monoclinic ZrNa2TeSe2 in C2/m / r²SCAN+rVV10 / electron density of states mass 2.9 m_e / effective density of conduction states at 300 K 1.3e+20 per cm³ / distance to the next conduction band 0.06 eV / hole mass 0.52 m_e / hole density of states mass 0.55 m_e / effective density of valence states at 300 K 1e+19 per cm³
rhombohedral Zr3Tl2OF12 in R-3m / DFT (r2SCAN) / electron density of states mass 23 m_e / effective density of conduction states at 300 K 2.7e+21 per cm³ / distance to the next conduction band 0.00 eV / hole mass 3.9 m_e / hole density of states mass 8.1 m_e / effective density of valence states at 300 K 5.8e+20 per cm³
orthorhombic MgCu2O4 in Pbcm / DFT (r2SCAN) / electron density of states mass 3.1 m_e / effective density of conduction states at 300 K 1.3e+20 per cm³ / distance to the next conduction band 0.28 eV / hole mass 3.6 m_e / hole density of states mass 11 m_e / effective density of valence states at 300 K 8.9e+20 per cm³
orthorhombic Ba3SiO in Pnma / r²SCAN+rVV10 / electron density of states mass 0.51 m_e / effective density of conduction states at 300 K 9.2e+18 per cm³ / distance to the next conduction band 0.10 eV / hole mass 0.69 m_e / hole density of states mass 2.1 m_e / effective density of valence states at 300 K 7.9e+19 per cm³
wolframite-type MoNiO4 / r²SCAN+U / electron density of states mass 3.2 m_e / effective density of conduction states at 300 K 1.5e+20 per cm³ / distance to the next conduction band of its spin 0.05 eV / hole mass 4.1 m_e / hole density of states mass 7.7 m_e / effective density of valence states at 300 K 5.4e+20 per cm³
cubic Y3DyN4 in Pm-3m / DFT (r2SCAN) / electron density of states mass 0.62 m_e / effective density of conduction states at 300 K 1.2e+19 per cm³ / distance to the next conduction band 0.00 eV / hole mass 0.50 m_e / hole density of states mass 1.2 m_e / effective density of valence states at 300 K 3.5e+19 per cm³
monoclinic WLa2LiO6 in P21/c / r²SCAN+U / electron density of states mass 4.9 m_e / effective density of conduction states at 300 K 2.7e+20 per cm³ / distance to the next conduction band of its spin 0.11 eV / hole mass 15 m_e / hole density of states mass 14 m_e / effective density of valence states at 300 K 1.3e+21 per cm³
tetragonal BaCs2P4O12 in I-4 / DFT (r2SCAN) / electron density of states mass 0.53 m_e / effective density of conduction states at 300 K 9.7e+18 per cm³ / distance to the next conduction band 1.06 eV / hole mass 41 m_e / hole density of states mass 35 m_e / effective density of valence states at 300 K 5.1e+21 per cm³